First-principles data

formula  system  method  remark  result
the aqueous cleavage of the Si-N bond of SiF3-NHSiH3 (a cluster model of silicon nitride) by water (helped by H3PO4)  3 further explicit waters, etchant at 1 mol/L, associative path  DLPNO-CCSD(T)/CBS//B3LYP-D4 plus ωB97M-V/SMD solvation  this method missed its lab check; the change with temperature is unreliable; ωB97M-V's Si-N barriers are far below those from measured etch rates  log₁₀(k_TST/s⁻¹) per bond (80 °C, [etchant] = 1 M) 2.7; log₁₀(k_TST/s⁻¹) per bond (160 °C, [etchant] = 1 M) 2.5
the aqueous cleavage of the Si-Ge bond of SiH(GeH3)F-GeH3 (a cluster model of SiGe) by water  3 further explicit waters, in pure water, associative path  ωB97M-V/C-PCM//B3LYP-D4  this method missed its lab check; the change with temperature is unreliable; ωB97M-V's barriers for Ge and SiGe are far above those from measured etch rates  log10 of the Eyring rate constant per bond (s⁻¹) in pure water at 80 °C -1.3; log10 of the Eyring rate constant per bond (s⁻¹) in pure water at 160 °C -0.1
Si-O bond breaking by H2O, with assistance from H₃PO₄, in the water-solvated SiF₃-OSi(OH)₃ cluster model of SiO₂  with 3 extra explicit water molecules and 1 M etchant, via an associative route  r2SCAN-D4/SMD//B3LYP-D4  this method missed its lab check; the change with temperature is unreliable  log₁₀(k_TST/s⁻¹) per bond (80 °C, [etchant] = 1 M) 5.7; log₁₀(k_TST/s⁻¹) per bond (160 °C, [etchant] = 1 M) 4.9
the aqueous cleavage of the Si-N bond of Si(NH2)F2-NH2 (a cluster model of silicon nitride) by HF2⁻  3 further explicit waters, etchant at 1 mol/L, associative path  ωB97M-V/C-PCM//B3LYP-D4  this method missed its lab check; the change with temperature is unreliable; ωB97M-V's Si-N barriers are far below those from measured etch rates  log₁₀(k_TST/s⁻¹) per bond (80 °C, [etchant] = 1 M) 4.7
Ge–Si bond oxidation in Ge(SiH₃)(OH)₂-SiH₃ (SiGe model cluster) by aqueous HO₂⁻  microsolvated by 4 additional H2O, c(etchant) = 1 mol/L, oxidation in multiple steps  PBE0-D3(BJ)/SMD//B3LYP-D4  this method missed its lab check; the change with temperature is unreliable; ωB97M-V's barriers for Ge and SiGe are far above those from measured etch rates  log₁₀(k_TST/s⁻¹) per bond (80 °C, [etchant] = 1 M) 8.1
aqueous Ge(OH)F₂-OGe(OH)₃ + F⁻ reaction (Ge–O cleavage, GeO₂ cluster model)  with 3 extra explicit water molecules and 1 M etchant, via an associative route  r2SCAN-D4/SMD//B3LYP-D4  this method missed its lab check; the change with temperature is unreliable  log₁₀(k_TST/s⁻¹) per bond (80 °C, [etchant] = 1 M) 9.9
aqueous cleavage of the Si-C bond of Si(OH)3-CH2Cl (a cluster model of a low-k film, as made or after a plasma) by HF  with 3 extra explicit water molecules and 1 M etchant, via an associative route  r2SCAN-D4/SMD//B3LYP-D4  this method missed its lab check; the change with temperature is unreliable  log₁₀(k_TST/s⁻¹) per bond (80 °C, [etchant] = 1 M) -8.4
the aqueous oxidation of the Ge-Si bond of Ge(SiH3)(OH)2-SiH3 (a cluster model of SiGe) by peracetic acid with HF  3 further explicit waters, etchant at 1 mol/L, its parts already together, multistep oxidation  ωB97M-V/C-PCM//B3LYP-D4  this method missed its lab check; the change with temperature is unreliable; ωB97M-V's barriers for Ge and SiGe are far above those from measured etch rates  log10 of the per-bond transition state theory rate in s⁻¹ at 80 °C with 1 M preformed etchant complex -1.3
the aqueous cleavage of the Si-O bond of Si(OSiH3)(OH)2-OSiH3 (a cluster model of SiO2) by HF  4 further explicit waters, etchant at 1 mol/L, associative path  ωB97M-V/C-PCM//B3LYP-D4  this method missed its lab check; the change with temperature is unreliable  log₁₀(k_TST/s⁻¹) per bond (80 °C, [etchant] = 1 M) 0.7
Si–O bond-breaking reaction of the SiO₂ model cluster Si(OSiH₃)₃-OH with HF and AcOH in water  3 extra explicit H2O, [preassociated etchant] = 1 M, associative mechanism  ωB97M-V/C-PCM//B3LYP-D4  this method missed its lab check; the change with temperature is unreliable  log10 of the per-bond transition state theory rate in s⁻¹ at 80 °C with 1 M preformed etchant complex 1.7
Sn-O bond breaking by H2O, with assistance from NH₃, in the water-solvated Sn(OH)₃-OSn(OH)₃ cluster model of SnO₂  hydrolysis in 1 M etchant with 3 extra explicit solvent waters  r2SCAN-D4/SMD//B3LYP-D4  this method missed its lab check; the change with temperature is unreliable; the metal has fewer neighbors than in many solids, so may react far more easily than its film; the metal may hold too few waters; ωB97M-V's barriers on metals are below measured ones; forms with a further bridge, which can be much lower, were left out  log₁₀(k_TST/s⁻¹) per bond (80 °C, [etchant] = 1 M) 7.6
the aqueous cleavage of the Si-Ge bond of SiH(GeH3)2-GeH3 (a cluster model of SiGe) by HF2⁻  3 further explicit waters, etchant at 1 mol/L, associative path  r2SCAN-D4/SMD//B3LYP-D4  this method missed its lab check; the change with temperature is unreliable; rough, as its top isn't a saddle; ωB97M-V's barriers for Ge and SiGe are far above those from measured etch rates  log₁₀(k_TST/s⁻¹) per bond (80 °C, [etchant] = 1 M) -2.2
reaction Si(SiH₃)₃-SiH₃ + HF₂⁻ (Si-Si cleavage, aqueous, Si cluster model)  with 3 extra explicit water molecules and 1 M etchant, via an associative route  r2SCAN-D4/SMD//B3LYP-D4  this method missed its lab check; the change with temperature is unreliable  log₁₀(k_TST/s⁻¹) per bond (80 °C, [etchant] = 1 M) -8.7
W-O bond breaking by H2O, with assistance from NH₃, in the water-solvated WO₂(OH)-OWO₂OH cluster model of WO₃  hydrolysis in 1 M etchant with 3 extra explicit solvent waters  LC-ωPBE-D3(BJ)/SMD//B3LYP-D4  this method missed its lab check; the change with temperature is unreliable; the metal has fewer neighbors than in many solids, so may react far more easily than its film; the metal may hold too few waters; ωB97M-V's barriers on metals are below measured ones; forms with a further bridge, which can be much lower, were left out  log₁₀(k_TST/s⁻¹) per bond (80 °C, [etchant] = 1 M) 5.1
Ti(OH)₃-NH₂ + HF₂⁻ reaction in water (Ti–N cleavage, cluster model of an oxidized Ti nitride surface)  3 additional explicit waters, etchant concentration 1 mol/L, via initial coordination of the entering group to the metal  ωB97M-V/C-PCM//B3LYP-D4  this method missed its lab check; the change with temperature is unreliable; the metal has fewer neighbors than in many solids, so may react far more easily than its film; the metal may hold too few waters; ωB97M-V's barriers on metals are below measured ones  log₁₀(k_TST/s⁻¹) per bond (80 °C, [etchant] = 1 M) 10.3
cleavage of the Ge–S bond by aqueous OH⁻ in the GeH₂(OH)-SGeH₃ cluster model of GeS₂  with 3 extra explicit water molecules and 1 M etchant, via an associative route  ωB97M-V/C-PCM//B3LYP-D4  this method missed its lab check; the change with temperature is unreliable  log₁₀(k_TST/s⁻¹) per bond (80 °C, [etchant] = 1 M) 6.9
aqueous cleavage of the Si-N bond of Si(NH2)3-NH2 (a cluster model of silicon nitride) by H2O2 (keeping its O-O bond)  with 3 extra explicit water molecules and 1 M etchant, via an associative route  DLPNO-CCSD(T)/CBS//B3LYP-D4 plus ωB97M-V/SMD solvation  this method missed its lab check; the change with temperature is unreliable; ωB97M-V's Si-N barriers are far below those from measured etch rates  log₁₀(k_TST/s⁻¹) per bond (80 °C, [etchant] = 1 M) 2.7
the aqueous cleavage of the In-As bond of In(OH)2(H2O)-AsH2 (a cluster model of InAs) by OH⁻  3 further explicit waters, etchant at 1 mol/L, hydrolysis  r2SCAN-D4/SMD//B3LYP-D4  this method missed its lab check; the change with temperature is unreliable; the metal has fewer neighbors than in many solids, so may react far more easily than its film; the metal may hold too few waters; ωB97M-V's barriers on metals are below measured ones  log₁₀(k_TST/s⁻¹) per bond (80 °C, [etchant] = 1 M) -3.0
Si–N bond cleavage by aqueous HF₂⁻ in the silicon nitride cluster model Si(NH₂)₂F-NHSiH₃  with 2 extra explicit water molecules and 1 M etchant, via an associative route  LC-ωPBE-D3(BJ)/SMD//B3LYP-D4  this method missed its lab check; the change with temperature is unreliable; probably overstates the barrier, as another protonated group would leave first; ωB97M-V's Si-N barriers are far below those from measured etch rates  log₁₀(k_TST/s⁻¹) per bond (80 °C, [etchant] = 1 M) 3.7
cleavage of the Ti–O bond by aqueous HF₂⁻ in the Ti(OH)₂F-OTi(OH)₃ cluster model of TiO₂  3 additional explicit waters, etchant concentration 1 mol/L, via initial coordination of the entering group to the metal  LC-ωPBE-D3(BJ)/SMD//B3LYP-D4  this method missed its lab check; the change with temperature is unreliable; the metal has fewer neighbors than in many solids, so may react far more easily than its film; the metal may hold too few waters; ωB97M-V's barriers on metals are below measured ones; forms with a further bridge, which can be much lower, were left out  log₁₀(k_TST/s⁻¹) per bond (80 °C, [etchant] = 1 M) 4.8
aqueous GeF₃-SnH₃ + F⁻ reaction (Ge–Sn cleavage, GeSn cluster model)  with 3 extra explicit water molecules and 1 M etchant, via an associative route  ωB97M-V/C-PCM//B3LYP-D4  this method missed its lab check; the change with temperature is unreliable  log₁₀(k_TST/s⁻¹) per bond (80 °C, [etchant] = 1 M) -2.6
aqueous cleavage of the Si-H bond of Si(SiH3)(CH3)(OH)-H (a cluster model of silicon with carbon) by HF2⁻  with 3 extra explicit water molecules and 1 M etchant, via an associative route  ωB97M-V/C-PCM//B3LYP-D4  this method missed its lab check; the change with temperature is unreliable  log₁₀(k_TST/s⁻¹) per bond (80 °C, [etchant] = 1 M) 1.8
aqueous cleavage of the In-O bond of In(OH)2(H2O)-OSn(OH)3 (a cluster model of an oxide of In, Ga, Zn or Sn, such as IGZO or ITO) by HF with H3O⁺  pathway with the new ligand coordinating to the metal first, 3 additional explicit waters, preformed etchant complex at 1 mol/L  ωB97M-V/C-PCM//B3LYP-D4  this method missed its lab check; the change with temperature is unreliable; the metal has fewer neighbors than in many solids, so may react far more easily than its film; the metal may hold too few waters; ωB97M-V's barriers on metals are below measured ones; forms with a further bridge, which can be much lower, were left out  log10 of the per-bond transition state theory rate in s⁻¹ at 80 °C with 1 M preformed etchant complex 2.2
Ge-Ge bond-breaking attack of HF₂⁻(aq) on the GeF₃-GeH₃ cluster model of germanium  with 3 extra explicit water molecules and 1 M etchant, via an associative route  ωB97M-V/C-PCM//B3LYP-D4  this method missed its lab check; the change with temperature is unreliable; B3LYP-D4 and ωB97M-V disagree, so the saddle may be misplaced; ωB97M-V's barriers for Ge and SiGe are far above those from measured etch rates  log₁₀(k_TST/s⁻¹) per bond (80 °C, [etchant] = 1 M) -6.1
Si–N bond cleavage by aqueous HF₂⁻ in the silicon nitride cluster model Si(OH)₃-NHSiH₃  with 3 extra explicit water molecules and 1 M etchant, via an associative route  PBE0-D3(BJ)/SMD//B3LYP-D4  this method missed its lab check; the change with temperature is unreliable; ωB97M-V's Si-N barriers are far below those from measured etch rates  log₁₀(k_TST/s⁻¹) per bond (80 °C, [etchant] = 1 M) 3.0
Ge-H bond cleavage in GeH(SiH₃)₂-H (SiGe cluster model) by aqueous HF  3 additional explicit water molecules, 1 M etchant, direct pathway without adduct formation  ωB97M-V/C-PCM//B3LYP-D4  this method missed its lab check; the change with temperature is unreliable; ωB97M-V's barriers for Ge and SiGe are far above those from measured etch rates  log₁₀(k_TST/s⁻¹) per bond (80 °C, [etchant] = 1 M) -11.5
Ge-Ge bond-breaking attack of OH⁻(aq) on the GeH₂(GeH₃)-GeH₃ cluster model of germanium  3 additional explicit water molecules, 1 M etchant, direct pathway without adduct formation  DLPNO-CCSD(T)/CBS//B3LYP-D4 plus ωB97M-V/SMD solvation  this method missed its lab check; the change with temperature is unreliable; ωB97M-V's barriers for Ge and SiGe are far above those from measured etch rates  log₁₀(k_TST/s⁻¹) per bond (80 °C, [etchant] = 1 M) -5.2
H₂PO₄⁻-assisted hydrolysis of the Si–O bond in SiF₃-OSiH₃ (SiO₂ cluster model) in aqueous solution  with 3 extra explicit water molecules and 1 M etchant, via an associative route  PBE0-D3(BJ)/SMD//B3LYP-D4  this method missed its lab check; the change with temperature is unreliable  log₁₀(k_TST/s⁻¹) per bond (80 °C, [etchant] = 1 M) 5.8; log₁₀(k_TST/s⁻¹) per bond (160 °C, [etchant] = 1 M) 6.0
In(OH)₂(H₂O)-SbH₂ + H₂O₂ reaction in water (In–Sb bond oxidation, cluster model of InSb)  microsolvated by 3 additional H2O, c(etchant) = 1 mol/L, oxidation in multiple steps  PBE0-D3(BJ)/SMD//B3LYP-D4  this method missed its lab check; the change with temperature is unreliable; the metal has fewer neighbors than in many solids, so may react far more easily than its film; the metal may hold too few waters; ωB97M-V's barriers on metals are below measured ones  log₁₀(k_TST/s⁻¹) per bond (80 °C, [etchant] = 1 M) -2.4
aqueous cleavage of the Si-O bond of Si(CH3)2(OSi(CH3)3)-OSi(CH3)3 by OH⁻  with 3 extra explicit water molecules and 1 M etchant, via an associative route  PBE0-D3(BJ)/SMD//B3LYP-D4  this method missed its lab check; the change with temperature is unreliable  log₁₀(k_TST/s⁻¹) per bond (80 °C, [etchant] = 1 M) -3.6
H₂O₂-mediated oxidation of the SiGe model compound GeH(SiH₃)F–H at the Ge–H bond in water  microsolvated by 3 additional H2O, c(etchant) = 1 mol/L, oxidation in multiple steps  r2SCAN-D4/SMD//B3LYP-D4  this method missed its lab check; the change with temperature is unreliable; ωB97M-V's barriers for Ge and SiGe are far above those from measured etch rates  log₁₀(k_TST/s⁻¹) per bond (80 °C, [etchant] = 1 M) -2.8
Si-N bond breaking in silicon nitride (modeled by the cluster SiF₃-NHSiH₃) by an aqueous F⁻/NH₄⁺ etchant  3 extra explicit H2O, [preassociated etchant] = 1 M, associative mechanism  ωB97M-V/C-PCM//B3LYP-D4  this method missed its lab check; the change with temperature is unreliable; ωB97M-V's Si-N barriers are far below those from measured etch rates  log10 of the per-bond transition state theory rate in s⁻¹ at 80 °C with 1 M preformed etchant complex 7.4